DFT results

monoclinic HfO2(001) (aminated, bridging NH2: 3.8 nm⁻², bridging OH: 3.8 nm⁻²), reaction N-H* + RuO4 → N-RuO3(OH)* (with one of the surface's N pulled off it and onto the Ru in the product's settled form), A = 1.06 nm² per cell
functional: r2SCAN+rVV10
remark: this method missed its lab check on barriers; the slab has a lower form
TS energy relative to separated reactants: 0.61 eV